Computed values

* Cu in No. 225, ordered substitutional alloy with Si occupying 1/16 of the Cu sites, charge-neutral Cu15Si supercell (Im-3m) under uniaxial tensile stress along [110]: PBEsol tensile stress (true) at 8.1% extension 5.08 GPa, tensile stress (true) at 8.8% extension 4.92 GPa, tensile stress (true) at 10% extension 4.42 GPa
* m-HfO2, niobium atom occupying a hafnium lattice site adjacent to a barium atom occupying a hafnium lattice site (Nb_Hf–Ba_Hf), charge -2, spin 1/2, about C1 symmetry, nucleus: Hf with 7 O at 2.05 to 2.23 Å, 3.37 Å from the atom with the most spin: PBEsol on HSE06 geometries spin-up minus spin-down electron count in the atom's Voronoi cell 0.008 electrons
* CH2CHCH2(ads) → CH2CCH2(ads) + H(ads) on NiSi2(111) (Si termination, Si precoverage 2.6 nm⁻²), 1.15 nm² surface supercell: r²SCAN+rVV10//rev-vdW-DF2 (remark: not checked against measurements; the surface itself rearranges) reaction energy at infinite separation of the adsorbed species -0.16 eV
* rs-AlN with 16.7 cation% Fe, zero pressure, one Al40Fe8N48 SQS: r²SCAN (remark: the same calculation in r2SCAN+rVV10 missed its lab check; an electronic state is unsure; a structure wasn't relaxed in its final electronic state; a structure has almost no gap, so the k-mesh may be too coarse) total energy relative to the wurtzite structure 336.4 meV per formula unit